orthorhombic K2SrCdBiSb [I212121], in the K2CaCdBiSb lattice / PBEsol / mean nearest-neighbour (NN) spacing: 3.239 angstrom / average distance from the Sr site to its 12 nearest neighbors: 3.504 angstrom
orthorhombic aluminum phosphate [Cmmm], in the AlAsO4 lattice / r2SCAN / mean nearest-neighbour (NN) spacing: 1.783 angstrom / average distance from the P site to its 6 nearest neighbors: 1.783 angstrom
Mg2Pt3As [R-3m], on the lattice of Mg2Ni3As / r2SCAN / mean nearest-neighbour (NN) spacing: 2.490 angstrom / average distance from the Pt site to its 12 nearest neighbors: 2.636 angstrom
tetragonal AlB3N4 [P-4m2], +3% uniaxial deformation along [110], cell otherwise fixed / r2SCAN / mean nearest-neighbour (NN) spacing: 1.643 angstrom / shortest N nearest-neighbour distance: 1.616 angstrom / longest center-to-vertex distance in the N coordination polyhedron: 1.624 angstrom
trigonal KAgSiF6 [P312], in the RbAgSiF6 lattice / r2SCAN / mean nearest-neighbour (NN) spacing: 1.909 angstrom / average distance from the K site to its 6 nearest neighbors: 2.813 angstrom
tetragonal TaVIr6Al4 [I4/mmm], +2.4% uniaxial deformation along [001], cell otherwise fixed / PBEsol / mean nearest-neighbour (NN) spacing: 2.626 angstrom / shortest Al nearest-neighbour distance: 2.600 angstrom / longest center-to-vertex distance in the Al coordination polyhedron: 2.607 angstrom
tetragonal SbSeO [I4/mmm], in the SbSO lattice / r2SCAN / mean nearest-neighbour (NN) spacing: 2.270 angstrom / mean first-shell distance at the Se site: 2.285 angstrom
orthorhombic Y2Ru2Zn [Immm], shear strain of +2.4% between the [010] and [100] directions / r2SCAN / mean nearest-neighbour (NN) spacing: 2.675 angstrom / shortest Zn nearest-neighbour distance: 2.620 angstrom / longest center-to-vertex distance in the Zn coordination polyhedron: 2.652 angstrom
Ca2La4CoNi3 [Cm], +2% biaxial strain in the (001) plane, other dimensions held / r2SCAN / mean nearest-neighbour (NN) spacing: 2.883 angstrom / shortest Ca nearest-neighbour distance: 3.412 angstrom / longest center-to-vertex distance in the Ca coordination polyhedron: 3.517 angstrom
RhIr2Al3 [P4/mmm], on the lattice of RhNi2Al3 / r2SCAN / mean nearest-neighbour (NN) spacing: 2.511 angstrom / average distance from the Ir site to its 8 nearest neighbors: 2.525 angstrom
tetragonal TaMo4 [I4/m], +3.6% equibiaxial strain in (001), other strain components zero / r2SCAN / mean nearest-neighbour (NN) spacing: 2.803 angstrom / shortest Mo nearest-neighbour distance: 2.793 angstrom / longest center-to-vertex distance in the Mo coordination polyhedron: 2.844 angstrom
Sb4Se4TeS [P2/m], -1.5% biaxial strain in the (001) plane, other dimensions held / r2SCAN+D3(BJ) / mean nearest-neighbour (NN) spacing: 2.794 angstrom / shortest Te nearest-neighbour distance: 3.023 angstrom / longest center-to-vertex distance in the Te coordination polyhedron: 3.086 angstrom
cubic Sr3InO [Pm-3m], in the Ba3InO lattice / PBEsol / mean nearest-neighbour (NN) spacing: 2.933 angstrom / average distance from the Sr site to its 2 nearest neighbors: 2.708 angstrom
hexagonal BaAg2 [P6/mmm] / r2SCAN (remark: doubtful) / mean nearest-neighbour (NN) spacing: 3.053 angstrom
cubic hafnium oxide [Pa-3], in the RuO2 lattice / r2SCAN / mean nearest-neighbour (NN) spacing: 1.977 angstrom / average distance from the Hf site to its 6 nearest neighbors: 1.977 angstrom
MgZn4S3Te2 [I-4m2], on the lattice of MgCd4S3Te2 / r2SCAN / mean nearest-neighbour (NN) spacing: 2.623 angstrom / average distance from the Zn site to its 4 nearest neighbors: 2.598 angstrom
PdSe2 [Pbca], +2% uniaxial strain along [100], other dimensions held / PBEsol / mean nearest-neighbour (NN) spacing: 2.488 angstrom / shortest Pd nearest-neighbour distance: 2.574 angstrom / longest center-to-vertex distance in the Pd coordination polyhedron: 2.618 angstrom
monoclinic TaWSe3S [Pm], +1.5% equibiaxial strain in (001), other strain components zero / r2SCAN+D3(BJ) / mean nearest-neighbour (NN) spacing: 2.500 angstrom / shortest Ta nearest-neighbour distance: 2.445 angstrom / longest center-to-vertex distance in the Ta coordination polyhedron: 2.587 angstrom
zinc-blende magnesium selenide, shear strain of +2.4% between the [001] and [110] directions / r2SCAN / mean nearest-neighbour (NN) spacing: 2.565 angstrom / shortest Se nearest-neighbour distance: 2.565 angstrom / longest center-to-vertex distance in the Se coordination polyhedron: 2.579 angstrom
tetragonal Ta4GaSi [I422], in the Zr4GaSi lattice / r2SCAN / mean nearest-neighbour (NN) spacing: 2.788 angstrom / average distance from the Ta site to its 15 nearest neighbors: 3.241 angstrom
rhombohedral CsYSSe [R3m], in the CsScSSe lattice / r2SCAN / mean nearest-neighbour (NN) spacing: 2.902 angstrom / average distance from the Y site to its 6 nearest neighbors: 2.766 angstrom
TaNbPt2Pd8 [C2/m], +4.5% uniaxial strain along [100], other dimensions held / r2SCAN / mean nearest-neighbour (NN) spacing: 2.741 angstrom / shortest Pt nearest-neighbour distance: 2.729 angstrom / longest center-to-vertex distance in the Pt coordination polyhedron: 2.860 angstrom
cubic calcium indate [Fd-3m], in the CaY2O4 lattice / r2SCAN / mean nearest-neighbour (NN) spacing: 2.272 angstrom / average distance from the In site to its 6 nearest neighbors: 2.261 angstrom
rhombohedral In3Al2P2Sb3 [R3m], in the Ga3Al2P2Sb3 lattice / r2SCAN / mean nearest-neighbour (NN) spacing: 2.508 angstrom / average distance from the In site to its 4 nearest neighbors: 2.633 angstrom
B11 TiAu [P4/nmm], shear strain of +2.25% between the [110] and [001] directions / r2SCAN / mean nearest-neighbour (NN) spacing: 2.695 angstrom / shortest Ti nearest-neighbour distance: 2.695 angstrom / longest center-to-vertex distance in the Ti coordination polyhedron: 3.326 angstrom
monoclinic Cd2HgZnSe4 [Cm], +1.6% equibiaxial strain in (001), other strain components zero / HSE06 / mean nearest-neighbour (NN) spacing: 2.595 angstrom / shortest Hg nearest-neighbour distance: 2.672 angstrom / longest center-to-vertex distance in the Hg coordination polyhedron: 2.702 angstrom
PtTe2 [P-3m1], -2.4% biaxial strain in the (0001) plane, other dimensions held / r2SCAN / mean nearest-neighbour (NN) spacing: 2.679 angstrom / shortest Pt nearest-neighbour distance: 2.679 angstrom / longest center-to-vertex distance in the Pt coordination polyhedron: 2.679 angstrom
SrAl2P2 [P63/mmc], on the lattice of SrAl2As2 / r2SCAN / mean nearest-neighbour (NN) spacing: 2.646 angstrom / average distance from the P site to its 3 nearest neighbors: 2.522 angstrom
tetragonal CaTaIr2Al [I-4m2], in the CaZrIr2Al lattice / r2SCAN / mean nearest-neighbour (NN) spacing: 2.724 angstrom / average distance from the Ta site to its 4 nearest neighbors: 2.587 angstrom
tetragonal Pd5CdP [P4/mmm], in the Pd5GaP lattice / r2SCAN / mean nearest-neighbour (NN) spacing: 2.489 angstrom / average distance from the Cd site to its 12 nearest neighbors: 2.794 angstrom
Ni2Al3 [P63/mmc], on the lattice of Ni2Si3 / r2SCAN / mean nearest-neighbour (NN) spacing: 2.297 angstrom / mean first-shell distance at the Al site: 2.427 angstrom
monoclinic Ga4TeSeS2 [Cm], +2% equibiaxial strain in (100), other strain components zero / r2SCAN+D3(BJ) / mean nearest-neighbour (NN) spacing: 2.416 angstrom / shortest Te nearest-neighbour distance: 2.625 angstrom / longest center-to-vertex distance in the Te coordination polyhedron: 2.644 angstrom